Computed values

formula	system	method	remark	result
aminated monoclinic HfO2(001), with 3.8 bridging NH2 and 3.8 bridging OH per nm²	reaction MoO2Cl2 → MoO2Cl(H)* + Cl* (addition of the surface's O-H to its oxo ligand, with what it took from the surface in brackets, in which further bonds part too), 1.06 nm² cell, gas at 10 Pa	transition-state theory on r²SCAN+rVV10	this method missed its lab check on sticking probabilities; a lower path may exist; other bonds change too; the product can fall back, so it assumes a further step that takes 1 s; the saddle may be that of another motion; the slab has a lower form; with estimated vibrations	log₁₀ of the net reaction rate per surface site (s⁻¹) at 150 °C, side reactions ignored -1.9; log₁₀ of the net reaction rate per surface site (s⁻¹) at 250 °C, side reactions ignored -1.3; log₁₀ of the net reaction rate per surface site (s⁻¹) at 350 °C, side reactions ignored -1.2; log₁₀ of the net reaction rate per surface site (s⁻¹) at 450 °C, side reactions ignored -2.2
bare Ru(0001) surface	reaction [C6H5O]* + Ru(tmm)(CO)3 → [C6H5O]Ru(tmm)(CO)2* + CO (Ru(tmm)(CO)3 = tricarbonyl(trimethylenemethane)ruthenium) at a full inhibitor layer of phenol (bound by phenol → C6H5O* + ½ H2; 2.5 per nm²), surface cell area 1.57 nm², p = 10 Pa	transition-state theory on optB88-vdW//r²SCAN+rVV10	not checked against measurements; with estimated vibrations	log₁₀ of the net reaction rate per surface site (s⁻¹) at 150 °C, side reactions ignored -13.4; log₁₀ of the net reaction rate per surface site (s⁻¹) at 250 °C, side reactions ignored -11.1; log₁₀ of the net reaction rate per surface site (s⁻¹) at 350 °C, side reactions ignored -9.5
TiN(100) (clean surface)	reaction MoCl5 → MoCl4* + Cl* at a full inhibitor layer of butanoic acid (bound by nPrCOOH → C4H7O2* + ½ H2; 5.6 per nm²), surface cell area 1.78 nm², p = 10 Pa	transition-state theory on optB88-vdW//r²SCAN+rVV10	not checked against measurements; a product has no bond to the surface, and might desorb; an unconfirmed saddle; each molecule is taken to wait as the bound ion; the adsorbed precursor is ionized, so this holds only at about one per cell; the product can fall back, so it assumes a further step that takes 1 s; with estimated vibrations	log₁₀ of the net reaction rate per surface site (s⁻¹) at 250 °C, side reactions ignored -20.6; log₁₀ of the net reaction rate per surface site (s⁻¹) at 400 °C, side reactions ignored -18.2; log₁₀ of the net reaction rate per surface site (s⁻¹) at 550 °C, side reactions ignored -17.6
dried amorphous SiO2, with strained, exposed Si and 1.4 free OH per nm²	reaction O-H* + HfCl4 → O-HfCl3* + HCl at a full inhibitor layer of (dimethylamino)trimethylsilane (bound by SiMe3(NMe2) → SiC3H9* + C2H6N*; 0.7 per nm²), 1.45 nm² cell, gas at 10 Pa	transition-state theory on ωB97M-V//r²SCAN+rVV10	not checked against measurements; one patch of a glass that a learned potential made; the slab has a lower form; with estimated vibrations	log₁₀ of the net reaction rate per surface site (s⁻¹) at 150 °C, side reactions ignored 3.4; log₁₀ of the net reaction rate per surface site (s⁻¹) at 250 °C, side reactions ignored 2.7; log₁₀ of the net reaction rate per surface site (s⁻¹) at 350 °C, side reactions ignored 2.2
bare Cu(111)	reaction C2F3O2* → C2F3O* + O* at a full inhibitor layer of CF3COOH (bound by CF3COOH → C2O2F3* + ½ H2; 6.1 per nm²), 1.48 nm² cell	transition-state theory on rev-vdW-DF2//r²SCAN+rVV10	r2SCAN+rVV10 missed its lab check on layers' densities and losses; faster ways of decomposing weren't searched; other bonds change too; the product can fall back, so it assumes a further step that takes 1 s; the products may lie far above their lowest places; with estimated vibrations	log₁₀ of the net reaction rate per surface site (s⁻¹) at 150 °C, side reactions ignored -22.2; log₁₀ of the net reaction rate per surface site (s⁻¹) at 250 °C, side reactions ignored -18.0; log₁₀ of the net reaction rate per surface site (s⁻¹) at 350 °C, side reactions ignored -15.2; log₁₀ of the net reaction rate per surface site (s⁻¹) at 450 °C, side reactions ignored -13.1
bare Mo(110) surface	reaction Ru(tmm)(CO)3 → Ru(tmm)(CO)3* (between the inhibitors; Ru(tmm)(CO)3 = tricarbonyl(trimethylenemethane)ruthenium) at a full inhibitor layer of ethanol (bound by EtOH → C2H5O* + ½ H2; 5.9 per nm²), less one molecule per cell,, surface cell area 1.54 nm², p = 10 Pa	transition-state theory on rev-vdW-DF2//r²SCAN+rVV10	not checked against measurements; a lower path may exist; from a constrained structure, not a true saddle; the inhibitors move aside, over an unknown barrier; the reference layer relaxed to a lower form; the top may be a constrained point on the way into the layer; with estimated vibrations	log₁₀ of the net reaction rate per surface site (s⁻¹) at 150 °C, side reactions ignored -14.1; log₁₀ of the net reaction rate per surface site (s⁻¹) at 250 °C, side reactions ignored -11.9
bare W(110) surface	reaction W(CO)6 → W(CO)5* + CO* at a full inhibitor layer of butanethiol (bound by BuSH → C4H9S* + ½ H2; 6.1 per nm²), surface cell area 1.48 nm², p = 10 Pa	transition-state theory on optB88-vdW//r²SCAN+rVV10	not checked against measurements; from a constrained structure, not a true saddle; other bonds change too; the final products' energy is unknown; the inhibitors move aside, over an unknown barrier; the top may be a constrained point on the way into the layer; with estimated vibrations	log₁₀ of the net reaction rate per surface site (s⁻¹) at 150 °C, side reactions ignored -67.3; log₁₀ of the net reaction rate per surface site (s⁻¹) at 250 °C, side reactions ignored -55.1; log₁₀ of the net reaction rate per surface site (s⁻¹) at 350 °C, side reactions ignored -46.8
Si(100)-(2×1), with one H on each dimer atom, carrying the product of MoOF4 → MoOF4* (with new covalent bonds, with further changes of bonds)	reaction MoF4(μ-O)* + H2 → MoHF3(μ-O)* + HF, 1.18 nm² cell, gas at 10 Pa	transition-state theory on r²SCAN+rVV10	not checked against measurements; a higher saddle may lie on the way; other bonds change too; the precursor's own reaction is doubtful; the saddle may be that of another motion	log₁₀ of the net reaction rate per surface site (s⁻¹) at 150 °C, side reactions ignored -4.8; log₁₀ of the net reaction rate per surface site (s⁻¹) at 250 °C, side reactions ignored -3.0; log₁₀ of the net reaction rate per surface site (s⁻¹) at 350 °C, side reactions ignored -1.7; log₁₀ of the net reaction rate per surface site (s⁻¹) at 450 °C, side reactions ignored -0.8